Task: estimate the vdW-DF-C09 result for vanadium at the Zn position (4-fold site) in Mo3Zn2O8 (space group P63mc) (on 1 of 4 sublattice sites) (remark: doubtful: it includes the strain energy of another functional's geometry).
Answer: energy of substitution -0.85 eV

Task: estimate the MACE-MPA-0 (machine-learned potential) result for Fe at the Co position (9-fold site) in ZnCo2Y6 (space group Immm) (on 1 of 8 sublattice sites).
Answer: energy of substitution 0.55 eV